Computed values

compound & case & theory & remark & standard Gibbs energy change at 25 °C [kJ/mol] \\
\hline
aqueous conversion of [Y(C4H5O6)(H2O)6]²⁺ (square antiprismatic, singlet, ligand bound by 1 alcohol OH and 1 carboxyl O, protonated at alcohol O, carboxyl O and coordinated alcohol O) to [Y(C4H5O6)(H2O)7]²⁺ (square antiprismatic, singlet, ligand bound by 1 carboxyl O, protonated at alcohol O ×2 and carboxyl O) & balanced by liquid water; ligand, in any protonation state: L-tartrate & ωB97M-V/SMD//B3LYP-D4 with 12 explicit outer waters and a learned potential's vibrations & not checked against measurements; unsure by about 10 kJ/mol & 12.0 \\